First-principles data

Task: estimate the r2SCAN result for NdCrOS2 (#12) (at 600 K).
Answer: frequency below which heat is carried (50%) 66 cm-1 and frequency below which heat is carried (90%) 223 cm-1

Task: estimate the r²SCAN+rVV10 result for CaInBr3 (#63).
Answer: rms displacement along one axis at 298 K (Ca) 0.142 Å, rms displacement along one axis at 298 K (In) 0.233 Å and rms displacement along one axis at 298 K (Br) 0.165 Å

Q: What does r²SCAN+rVV10 give for Ag4Sn3Se8 (#166)?
A: The rms displacement at 298 K (Ag, c) is 0.126 Å, the rms displacement at 298 K (Ag, perpendicular to c) is 0.180 Å, the rms displacement at 298 K (Sn, c) is 0.146 Å, the rms displacement at 298 K (Sn, perpendicular to c) is 0.115 Å, the rms displacement at 298 K (Se, c) is 0.133 Å and the rms displacement at 298 K (Se, perpendicular to c) is 0.124 Å.

Task: estimate the r²SCAN+rVV10 result for Rb3Ag3P2 (#166) (remark: without LO-TO splitting).
Answer: highest zone-center phonon frequency 313 cm-1

Task: estimate the r2SCAN result for Zn3InAlO6 (R3m) (remark: signs depend on the cell's orientation).
Answer: Pockels coefficient (r33) 0.89 pm/V, Pockels coefficient (r22) -0.23 pm/V, Pockels coefficient (r13) 0.10 pm/V and Pockels coefficient (r51) 0.07 pm/V

Q: What does HSE06+SOC give for conduction electrons in Sr2SnO4 (#138)?
A: The Seebeck coefficient at 600 K (doping 1e+18 per cm³) is -462 μV/K, the Seebeck coefficient at 600 K (doping 1e+19 per cm³) is -268 μV/K and the Seebeck coefficient at 600 K (doping 1e+20 per cm³) is -103 μV/K.

Q: What does PBEsol+SOC give for TaMoN (P4/nmm)?
A: The electron phonon coupling lambda is 0.38, the three lowest branches share of lambda is 36 %, the superconducting temperature is 0.28 K, the superconducting temperature anisotropic is 4.1 K, the superconducting temperature by McMillan's formula is 0.32 K and the superconducting temperature by Allen and Dynes formula is 0.33 K.

Q: What does r²SCAN+SOC give for electrons in MgCd2O3 (P-3m1)?
A: The Seebeck coefficient at 300 K (doping 1e+18 per cm³) is -295 μV/K, the Seebeck coefficient at 300 K (doping 1e+19 per cm³) is -122 μV/K and the Seebeck coefficient at 300 K (doping 1e+20 per cm³) is -32 μV/K.

Q: What does HSE06 give for the S 2p3/2 core level of zinc-blende CdS (F-43m)?
A: The binding energy from the valence band top is 159.93 eV.

Task: estimate the HSE06+SOC result for K2AgSb (#63).
Answer: undoped Seebeck coefficient (900 K) -719 μV/K

Task: estimate the r²SCAN+U result for the Bi 4f7/2 photoelectron line of BiFeO3 (#160).
Answer: binding energy from the valence band top 157.14 eV

Task: estimate the r2SCAN result for omega-WB2.
Answer: superconducting temperature at other mu star (0.10) 0.65 K and superconducting temperature at other mu star (0.16) 0.00 K

Task: estimate the r²SCAN and r²SCAN+rVV10 result for CuC2N3 (#63).
Answer: electronic permittivity 4.40, ionic permittivity 1.20, refractive index 2.10, birefringence 0.918, reflectance below the gap 0.125 and electronic polarisability 9.65 Å³ per formula unit

Task: estimate the r2SCAN result for ordered Zr0.5Ti0.5Te2 (#10).
Answer: plasma energy 1.8 eV, root mean square Fermi speed 0.37 ×10⁶ m/s, coupling weighted logarithmic mean phonon energy 12 meV, coupling weighted root mean square phonon energy 13 meV, lambda times mean square phonon energy 62 meV² and phonon energy below which half of lambda lies 11 meV

Q: What does r²SCAN+U give for AgCr3O8 (C2/m)?
A: The isochoric specific heat at 298 K is 0.554 J/(g K).

Q: What does HSE06+SOC give for conduction electrons in KSbO2 (#15)?
A: The Seebeck coefficient at 600 K (doping 1e+18 per cm³) is -526 μV/K, the Seebeck coefficient at 600 K (doping 1e+19 per cm³) is -329 μV/K and the Seebeck coefficient at 600 K (doping 1e+20 per cm³) is -148 μV/K.